{"compound": "amorphous SiO2 with 4.1 OH per nm²", "system": "MoO2Br2 adsorbed on a full inhibitor layer of acetic acid (bound by AcOH + OH* → C2H3O2* + H2O; 3.4 per nm²), less one molecule per cell,, 1.45 nm² cell, gas at 10 Pa", "method": "transition-state theory on r2SCAN+rVV10", "remark": "not checked against measurements; one patch of a glass that a learned potential made; the slab has a lower form; with estimated vibrations", "lg θeq for molecular adsorption at 400 °C, with no reactions considered": -7.4}